Calculated properties

Crystal  Space group  Case  Functional  Remark  Result
monoclinic HfO$_2$  -  P$_{\mathrm{Hf}}$ defect  r2SCAN with HSE06 band edges  -  luminescence band width at 300 K for capture of an electron by the defect with charge 0 0.85 eV
MnCo(111)  Pm$\bar{3}$m  top layer Co, then Mn and, on the other side, top layer Mn, then Co  r2SCAN  -  mean surface energy γ 2.72 J m-2; mean tensile surface stress τ (in-plane average) -1.4 N/m
Mg$_6$ZrO$_8$  Fm$\bar{3}$m  Co$_{\mathrm{Zr}}$ defect  r2SCAN with HSE06 band edges  The perfect crystal gains by a distortion that a defect or a carrier set off in another calculation, so it is probably unstable at 0 K, and these numbers are for the undistorted form; Its formation energy is below zero at every Fermi level, so either the crystal takes up this defect in bulk, or a competing phase that would limit it isn't listed  (+/0) level relative to the valence band maximum 0.99 eV; donor ionization energy (+/0) 5.22 eV; acceptor ionization energy (0/-) 2.51 eV; (0/-) level's depth below the conduction band minimum 3.70 eV; (-/2-) level relative to the valence band maximum 5.11 eV; (-/2-) level's depth below the conduction band minimum 1.10 eV
BiScO$_3$  R3c  Bi$_{\mathrm{Sc}}$ defect  r2SCAN with HSE06 band edges  further charges may be stable  ZPL of the conduction-band-to-defect transition (initial charge state +2) 2.53 eV; Franck-Condon shift d$_{FC}$ for capture of an electron by a center of charge +2 1.24 eV; average phonon energy for electron capture in charge state +2 73 meV; lower-bound estimate of the Huang–Rhys parameter S for electron trapping in charge state +2 16.9; classical electron capture barrier for charge state +2 0.34 eV; PL peak position for radiative electron capture by the +2 charge state 1.29 eV